DFT results

With r²SCAN, we obtain for Tl3InZr2O10 (P2_1/m, monoclinic) (remark: no self-trapped carrier was found) an electron self-trapping energy of 0.00 eV.

Calculations on Ag3Al2Si3BO12 (P2_1, monoclinic) with r²SCAN (remark: no self-trapped carrier was found) yield an electron self-trapping energy of 0.00 eV.

Calculations on LaNb3O9 (C2/m, monoclinic) with r²SCAN (remark: no self-trapped carrier was found) yield an electron self-trapping energy of 0.00 eV.

Calculations on Ti2GeO6 (P4_2/mnm, tetragonal) with r²SCAN yield an electron self-trapping energy of 0.06 eV and a depth of the self-trapped electron's level of 0.63 eV.

Calculations on NaAg3Ge2O6 (P6_322, hexagonal) with r²SCAN (remark: no self-trapped carrier was found) yield an electron self-trapping energy of 0.00 eV.

Calculations on TiO2 (I4/mmm) with r²SCAN (remark: no self-trapped carrier was found) yield an electron self-trapping energy of 0.00 eV.

Calculations on KVO3 (potassium metavanadate) (Pbcm, orthorhombic) with r²SCAN yield an electron self-trapping energy of 0.68 eV, a depth of the self-trapped electron's level of 1.67 eV and a depth of the level of an electron self-trapped on V of 1.67 eV.

Calculations on orthorhombic yttrium tungstate with r²SCAN yield an electron self-trapping energy of 0.78 eV, a depth of the self-trapped electron's level of 2.16 eV and a depth of the level of an electron self-trapped on W of 2.16 eV.